Computed values

* hydroxylated α-cristobalite SiO2(101) (single silanols, 4.9 OH/nm²), band of the bend of OH bonded to Hf and Si (one mode per cell) at the reacting site after the step Ga-O-H* + HfCl4 → Ga-O-HfCl3* + HCl (earlier: GaMe3 binds at O-H and loses Me as CH4, then H2O replaces the grafted group's Me with OH, releasing CH4 (twice)), in-plane cell area of 1.6 nm²: r2SCAN+rVV10 (remark: the product may have lower forms) fraction of the band's vibrational character from the assigned motion 67 %